Q: What does r2SCAN meta-GGA give for Ru3Zr2Yb in P4/mmm?
A: The electrons per atom (filled shells, Ru 4d) is 7.4 and the band centre from the Fermi level (filled shells, Ru 4d) is -2.10 eV.

Task: estimate the r2SCAN meta-GGA result for ZnCuPt in Imm2.
Answer: resistivity times mean free path along worst axis 11.4 ×10⁻¹⁶ Ω m²